Computed values

With PW6B95-D3(BJ)//ωB97X-D3(BJ), we obtain for the gas-phase abstraction Ru(EtCp)(dmpd) + OH → Ru(cyclo[C(CH2CH2)CHCHCHCH])(dmpd) + H2O (dmpd: 2,4-dimethylpentadienyl) (remark: the same calculation in ωB97M-V missed its lab check on transition metals' reaction enthalpies) a molar reaction enthalpy ΔrH at T = 298 K of -20.5 kJ mol⁻¹.